Calculated properties

## Nb3MoWAl (Cm)
PET-OMat-S (machine-learned potential) results
Hill-averaged shear modulus GH: 56.74 GPa
polycrystalline Young's modulus (Hill): 154.2 GPa
highest Γ-point phonon frequency of the simulation cell: 314.4 1/cm
ΔH_mix relative to Mo4WAl (C2/m) and Nb4WAl (C2/m): 13.11 meV atom⁻¹
polycrystalline Poisson's ratio ν (Hill average): 0.359
longitudinal sound speed in the polycrystalline material: 5.220 km s⁻¹